Computed values

At the r2SCAN+rVV10 with independent particles and HSE06's gap, where absorption reaches 1 per μm level, InGa3SeS3 (No. 160) shows an E(α = 1 μm⁻¹) of 2.15 eV.
At the r2SCAN+rVV10 with independent particles and HSE06's gap, where absorption reaches 1 per μm level, (BrCl)2(BrF3) (No. 1) (remark: by direct transitions alone, 0.08 eV above the indirect gap) shows an E(α = 1 μm⁻¹) of 3.20 eV.
According to r2SCAN with independent particles and HSE06's gap, where absorption reaches 1 per μm, NbOBr2 (No. 3) (gap: HSE06, wavelength: 589, thickness: 500) (remark: by direct transitions alone, 0.41 eV above the indirect gap) has an E(α = 1 μm⁻¹) of 2.14 eV.
According to r2SCAN+rVV10 with independent particles and HSE06's gap, where absorption reaches 1 per μm, TcSO6F (No. 14) (remark: by direct transitions alone, 0.05 eV above the indirect gap) has an E(α = 1 μm⁻¹) of 4.43 eV.
At the r2SCAN+rVV10 with independent particles and HSE06's gap, where absorption reaches 1 per μm level, GaTeCl (No. 58) (gap: HSE06, wavelength: 589, thickness: 500) (remark: by direct transitions alone, 0.15 eV above the indirect gap) shows an E(α = 1 μm⁻¹) of 3.18 eV.
At the r2SCAN+rVV10 with independent particles and HSE06's gap, where absorption reaches 1 per μm level, LiScO2 (I41/amd) (gap: HSE06, wavelength: 589, thickness: 500) (remark: 0.63 eV above the gap) shows an E(α = 1 μm⁻¹) of 6.37 eV.
According to r2SCAN+rVV10 with independent particles and HSE06's gap, where absorption reaches 1 per μm, potassium gold sulfide (KAuS2) (No. 12) (gap: HSE06, wavelength: 450, thickness: 500) (remark: by direct transitions alone, 1.11 eV above the indirect gap) has an E(α = 1 μm⁻¹) of 2.63 eV.
According to an independent-particle absorption spectrum (r2SCAN+D4, shifted to HSE06's gap), AlWO4 (C2/m) (remark: by direct transitions alone, 0.09 eV above the indirect gap) has an E(α = 1 μm⁻¹) of 2.44 eV.
At the r2SCAN with independent particles and r2SCAN's gap, where absorption reaches 1 per μm level, Ba2Zn2As2O (No. 187) shows an E(α = 1 μm⁻¹) of 1.05 eV.
At the r2SCAN with independent particles and HSE06's gap, where absorption reaches 1 per μm level, sodium mercury tin fluoride (Na3Hg6Sn4F23) (No. 8) (remark: by direct transitions alone, 0.18 eV above the indirect gap) shows an E(α = 1 μm⁻¹) of 3.62 eV.
According to r2SCAN+rVV10 with independent particles and HSE06's gap, where absorption reaches 1 per μm, Ba2AsI (No. 166) has an E(α = 1 μm⁻¹) of 1.83 eV.
At the r2SCAN+rVV10 with independent particles and HSE06's gap, where absorption reaches 1 per μm level, Hg3Zn2(PO4)2 (No. 14) (remark: by direct transitions alone, 0.30 eV above the indirect gap) shows an E(α = 1 μm⁻¹) of 3.51 eV.
According to r2SCAN+rVV10 with independent particles and HSE06's gap, where absorption reaches 1 per μm, ScGaOBr2 (Cmcm) (remark: by direct transitions alone, 0.27 eV above the indirect gap) has an E(α = 1 μm⁻¹) of 3.70 eV.
According to r2SCAN+rVV10 with independent particles and HSE06's gap, where absorption reaches 1 per μm, Hg3Ta2O2F8 (No. 14) has an E(α = 1 μm⁻¹) of 2.84 eV.
According to r2SCAN+rVV10 with independent particles and r2SCAN+rVV10's gap, where absorption reaches 1 per μm, SnSeS (No. 10) (remark: by direct transitions alone, 0.63 eV above the indirect gap) has an E(α = 1 μm⁻¹) of 1.70 eV.
According to r2SCAN with independent particles and G0W0's gap, where absorption reaches 1 per μm, titanium tin oxide (TiSnO4) (No. 65) has an E(α = 1 μm⁻¹) of 4.36 eV.